Computed values

| Formula | Method | Remark | ΔE$_{r}$ (each adsorbed species calculated separately) [eV] |
|---|---|---|---|
| conversion of adsorbed CHCHCHCO and adsorbed oxygen into adsorbed CCHCHCO and adsorbed OH on Ru(0001) | rev-vdW-DF2 | not checked against measurements | 0.37 |
| the reaction Mo(CH2CHCH2)(CO)* → Mo(CO)* + CH2CHCH2* on Mo(321) | optB88-vdW//rev-vdW-DF2 | this method puts whole depositions too far uphill | 0.14 |